DFT results

Crystal; System; Functional; Remark; O 1s XPS binding energy shift vs. the mean over O atoms in the defect-free film [eV]
a-InGaZnO4 (cooling rate 3 K/ps); "O atom (of a hydroxyl; neighbours Zn at 1.99 Å (which has 4 O), Zn at 2.07 Å (4 O), Zn at 2.08 Å (5 O); H at 0.988 Å; 0.99 Å from the defect) at interstitial H (charge -1; as a hydroxyl; nearest metals Zn at 2.3 Å, Zn at 2.6 Å, Zn at 2.6 Å, In at 2.7 Å and Zn at 2.9 Å)"; LAK ΔSCF on r2SCAN geometries; "a learned potential made the glass; metals trap two of the electrons, and in HSE06 such forms are almost never as stable as charge +1; includes a lasting rearrangement of the glass; without the cell's charged background, about 0.2 eV higher per unit of positive charge"; 1.84